Calculated properties

Formula  Space group  Case  Functional  Remark  Result
monoclinic hafnium dioxide  P21/c, no. 14  Mg_Hf-Vac_O pair, on the O site with 3 Hf neighbours at a mean 2.08 Å, net spin 1 μB at charge -1 and 0 μB at charge -2, in a metastable form at charge -2  DD-r²SCAN  the host also self-traps holes; such values missed their lab check  classical (Franck-Condon) emission energy for radiative hole capture at charge -2 4.56 eV; vertical photoionisation energy for hole release from charge state -1 6.57 eV
metallic rhodium (Rh)  Fm-3m, no. 225  (111) cleavage with Se replacing Rh atoms at the fracture plane, 4.0 Se per nm² or 1 per 4 primitive cells of the plane, neutral cell, cut between atomic planes 2.19 Å apart  PBEsol on rescaled r²SCAN geometries  the same calculation in r2SCAN missed its lab check; may be of another magnetic state  change in relaxed work of separation per Se atom (bulk-to-surface segregation energy, negative if embrittling) -1.90 eV; relative change in relaxed work of separation with respect to the pure crystal -25.0 %
gas-phase dissociative electron attachment e⁻ + Si(OMe)3(dmp) → Si(OMe)2(dmp)⁻ (rearranged) + OCH3  -  dmp: 3-dimethylaminopropyl  ωB97M-V//ωB97X-D3(BJ)  not checked against measurements  thermochemical onset at 0 K 3.98 eV
the aqueous conversion of [Zn(C3H4N2)2(OH)(H2O)2]⁺ (trigonal bipyramidal, singlet, ligand bound by 2 ring N, protonated at ring N ×2) to [Zn(C3H4N2)2(OH)(H2O)3]⁺ (octahedral, singlet, ligand bound by 2 ring N, protonated at ring N ×2)  -  balanced by liquid water; ligand, in any protonation state: pyrazole  ωB97M-V/SMD//B3LYP-D4 with 12 explicit outer waters and a learned potential's vibrations  not checked against measurements; unsure by about 10 kJ/mol  standard free energy change ΔG° at 25 °C 15.0 kJ/mol
N(CH3)2 adsorbed on the Si-precovered (12.8 nm⁻²), Co/Si-terminated (100) surface of CoSi  -  1.17 nm² cell  optB88-vdW//rev-vdW-DF2  the same calculation in rev-vdW-DF2 missed its lab check on clean surfaces  reaction energy to form it from the gases CH4, NH3 and H2 0.77 eV; ΔE_ads relative to the clean surface (positive = weaker adsorption) 0.08 eV
wurtzite aluminum nitride  P63mc, no. 186  Be_Al-Sc_Al pair, charge 0, spin 1/2, about C1 symmetry, nucleus: Al with 4 N at 1.86 to 1.89 Å, 1.89 Å from the atom with the most spin  HSE06  -  quadrupole coupling constant C_Q(²⁷Al) 4.26 MHz; η 0.30; N↑ − N↓ in the atom's Voronoi cell -0.001 electrons; site-projected net spin of s character (PAW sphere) -0.003 electrons; p-orbital spin population in the atom's PAW sphere -0.005 electrons; d contribution to the site's PAW-sphere spin magnetisation 0.004 electrons
bixbyite indium sesquioxide  Ia-3, no. 206  vanadium-for-indium substitution, charge 0, spin 1, on the In site with 6 O at a mean 2.19 Å, about C2 symmetry, nucleus: In with 6 O at 2.16 to 2.21 Å, 3.34 Å from the atom with the most spin, mean of 2 alike  PBEsol on HSE06 geometries  the isotropic part lacks core polarization  indium-115 isotropic HFC constant 151 MHz; axial hyperfine parameter b for indium-115 (with A∥ = a + 2b) 0.88 MHz
a-GaZnO (Ga:Zn = 2:1)  -  O atom (bonded to 3 Ga and 1 Zn; 2.93 Å from the defect) at an O vacancy (charge +2; the missing O was bonded to 3 Ga; nearest metals Ga at 2.3 Å, Ga at 2.4 Å, Ga at 2.7 Å, Zn at 2.9 Å and Ga at 3.1 Å)  HSE06 on r²SCAN geometries  such values missed their lab check; a learned potential made the glass; includes a lasting rearrangement of the glass  nuclear quadrupole coupling constant C_Q of ¹⁷O 4.61 MHz
substitutional Si at an Al site of the coincidence interface joining Al-terminated θ-phase CuAl2(001) to N-terminated WC-structured TaN(0001)  -  one solute atom per 1.08 nm², matched at 3:15 surface cells, rotated by 15°, TaN strained by 0.1% and -3.7%  PBEsol  not checked against measurements; an idealized interface, with no sites tried inside the TaN  energy change on moving the solute from a substitutional site in bulk CuAl2 to the most stable segregation site -0.31 eV
bare, unpassivated (100) TiN  -  Cl atom (bonded to Ti of the surface) of reacted SiH3Cl (split into SiH3 (on N and Ti) and Cl (on Ti)), coverage 0.86 per nm²  r²SCAN ΔSCF on r²SCAN+rVV10 geometries  not checked against measurements; other products may be lower  Cl 2p3/2 BE shift (after adding the work function of the surface without adsorbates, reference: Cl attached to Si in SiH3Cl vapor) -4.80 eV; Cl 2p3/2 BE shift, initial-state part (adsorbate-free surface WF added, reference: Cl bonded to Si in gas-phase SiH3Cl) -2.10 eV; electronic relaxation part of the work-function-corrected chlorine 2p3/2 XPS shift vs. Cl attached to Si in SiH3Cl vapour (Φ of the adsorbate-free surface added) -2.70 eV
Si(100)-(2×1):H (one H per dimer atom)  -  reaction Si-H* + GeBr4 → Si-GeBr3* + HBr (ligand exchange on a hydrogen-ended surface), 1.18 nm² cell  transition-state theory on HSE06-D3(BJ)//r²SCAN+rVV10 with a ωB97M-V cluster correction  not checked against measurements  common logarithm of the reaction rate in s⁻¹ per open site under 1 Torr of reactant gas at 100 °C -14.4; common logarithm of the reaction rate in s⁻¹ per open site under 1 Torr of reactant gas at 200 °C -11.0; common logarithm of the reaction rate in s⁻¹ per open site under 1 Torr of reactant gas at 300 °C -8.8; common logarithm of the reaction rate in s⁻¹ per open site under 1 Torr of reactant gas at 400 °C -7.1; common logarithm of the rate coefficient in s⁻¹ for reaction from the adsorbed state at T = 100 °C -9.3; common logarithm of the rate coefficient in s⁻¹ for reaction from the adsorbed state at T = 200 °C -4.5
non-crystalline SiOCN with 11 atom % H (represented by Si40O40N18C10H14)  -  reaction Si-O + HBr → Si-Br + H-O of one molecule with one Si-O bond, at one 1.62 Å bond picked as typical, with the attacked Si bonded to 3 O and 1 N, and the leaving O to 2 Si at an angle of 120° to the bond  r²SCAN+rVV10  this method missed its lab check on reaction energies; the glass is a bond-switching model; the attacked bond doesn't fully break  ΔG_r (T = 25 °C, p_i = 1 bar for every gas) 2.16 eV; ΔG_r (T = 400 °C, p_i = 1 bar for every gas) 2.75 eV; ΔG_r (T = 900 °C, p_i = 1 bar for every gas) 3.50 eV
In-Ga-Zn oxide (amorphous, 1:1:2 metal atomic ratio)  -  O atom (bonded to 1 In and 3 Zn; 2.81 Å from the defect) at an O vacancy with one H 4.8 Å away (charge -1; as H on metal; the missing O was bonded to 1 In and 2 Zn; the metals nearest to the vacant site are In at 1.4 Å, Zn at 2.0 Å, Zn at 2.5 Å, Zn at 3.1 Å and Zn at 3.3 Å)  LAK on r²SCAN geometries  such values missed their lab check; a learned potential made the glass; metals trap two of the electrons, and in HSE06 such forms are almost never as stable as charge +1; the sign means little, as η is near 1  nuclear quadrupole coupling constant C_Q of ¹⁷O 1.43 MHz
bare, unpassivated (110) GaAs  -  N atom (in N2, which has no bond to the surface; bonded to N; one of 2 alike) of reacted N2O (split into N2 (with no bond to the surface) and O (on Ga)), coverage 0.74 per nm²  HSE06 ΔSCF on r²SCAN+rVV10 geometries  not checked against measurements; other products may be lower; less sure, as electrons probably drifted into a level that the hole pulls down; a charge-transfer final state, so the main line may lie higher  chemical shift ΔE_b of the nitrogen 1s binding energy relative to nitrogen bonded to nitrogen in N2O vapour -2.01 eV
Hf0.5Zr0.5O2 + 3.12 at.% Ba (cation basis), orthorhombic Pbca, antipolar, with 1.56% of O sites empty to balance the dopant charge  -  clamped to the polar phase's (111) plane at +2% biaxial strain, in its own lowest orientation, one quasi-random Zr16Hf15BaO63 cell  r2SCAN  not checked against measurements  smallest pseudocubic lattice constant 5.094 Å; second-longest pseudocubic lattice parameter 5.151 Å; max(a_pc, b_pc, c_pc) 5.322 Å
a Ga vacancy near the interface of pseudomorphic Al0.25Ga0.75N on GaN(0001)  -  4.2 Å into the Al0.25Ga0.75N from interface 1, the Ga face, (0001), of GaN against Al0.25Ga0.75N  HSE06  one site in one model; shallow levels aren't counted; the defect moves or rebonds away from this site  stable charge state q at E_F = E_V (GaN) 4 e; stable charge q at the GaN conduction-band edge Fermi level position -3 e
Si at the Sn site of monolayer SnSe in its puckered, phosphorene-type phase (free-standing)  -  -  HSE06  not checked against measurements  formation energy when neutral (from diamond-structure Si and α-Sn) 1.01 eV
aqueous Si-Ge scission with HF as the etching species (SiF3-Ge(GeH3)3 cluster for SiGe)  -  3 further explicit waters, etchant at 1 mol/L, associative path  ωB97M-V/C-PCM//B3LYP-D4  this method missed its lab check; B3LYP-D4 and ωB97M-V disagree, so the saddle may be misplaced; a lower path may exist; ωB97M-V's barriers for Ge and SiGe are far above those from measured etch rates  Gibbs energy of activation at 25 °C taken as the largest increase from the reactants or any preceding minimum 81.1 kJ/mol; log10 of the Eyring rate constant per bond (s⁻¹) at 25 °C and 1 M etchant -1.4
amorphous In-Zn oxide (In:Zn = 1:2)  -  O atom (bonded to 2 In and 2 Zn; 2.77 Å from the defect) at interstitial H (charge -1; as a hydroxyl; nearest metals Zn at 2.5 Å, Zn at 2.5 Å, In at 2.7 Å, In at 2.9 Å and Zn at 3.0 Å)  LAK on r²SCAN geometries  such values missed their lab check; a learned potential made the glass; it may ionize in a larger cell; metals trap two of the electrons, and in HSE06 such forms are almost never as stable as charge +1; includes a lasting rearrangement of the glass  nuclear quadrupole coupling constant C_Q of ¹⁷O -1.84 MHz
In-Ga-Zn oxide (amorphous, 10:1:1 metal atomic ratio)  -  O atom (bonded to 2 In and 1 Ga; 2.86 Å from the defect) at an O vacancy (charge +2; the missing O was bonded to 3 In and 1 Ga; nearest metals Ga at 2.2 Å, In at 2.3 Å, In at 2.8 Å and Ga at 3.9 Å)  LAK on r²SCAN geometries  such values missed their lab check; a learned potential made the glass; includes a lasting rearrangement of the glass  nuclear quadrupole coupling constant C_Q of ¹⁷O 2.81 MHz
hydroxylated α-Al2O3(0001) surface with 5.1 terminal and 5.1 bridging OH groups per nm²  -  N atom (in C4H13N2Si; bonded to 2 C and Si; accepting an H bond from O) of the adsorbed product of the step O-H* + SiH(NMe2)3 → O-SiH(NMe2)2* + HNMe2, coverage 0.73 per nm²  r²SCAN+rVV10  the product may have lower forms  bonded N–C distance 1.48 Å; bonded N–Si distance 1.78 Å; H···A hydrogen-bond length (accepted from O) 1.79 Å; perpendicular height above the outermost heavy atom of the adsorbate-free substrate 0.6 Å
C on Si's site near the interface of nitrided SiO2 on the polar faces of 4H-SiC  -  1.1 Å into the 4H-SiC from interface 2, the C face, (000-1), of 4H-SiC against nitrided SiO2, at a site bonded to 2 C + 2 N  HISS  one site in one model; includes a wider rearrangement of the stack; the same calculation in HSE06 missed its lab check  defect level (0/-1) above E_V of 4H-SiC 1.80 eV
amorphous Al2O3 on an amorphous InGaZnO4 substrate  -  O atom (bonded to 3 Al at 1.82 to 2.13 Å and 1 In at 2.13 Å; bonded to the added In; 4.0 Å into the amorphous Al2O3 from the interface) at In on Al's site (charge 0; 5.1 Å into the amorphous Al2O3 from the interface) in a stack  PBEsol ΔSCF on HSE06 geometries  atoms' shifts narrowly missed their lab check; one small model of the interface  O 1s core-level shift relative to the same atom in the defect-free structure 0.34 eV; initial-state contribution to the O 1s core-level shift relative to the same atom without the defect 0.75 eV; O 1s chemical shift due to final-state effects, relative to the same atom in the defect-free system -0.41 eV
bare CoSi2(111), ending in a Si-Co-Si trilayer  -  ordered monolayer of the phosphonic acid C4H11O3P (R-PO(OH)2 → RPO3H* + ½ H2, R = butyl), 4.1 molecules per nm², 2 per cell  rev-vdW-DF2  this kind of calculation missed its lab check; a packing that reacted further is lower, so the layer may not last  monolayer thickness (top atom of the uncoated surface to top atom of the molecules, excluding H) 7.0 Å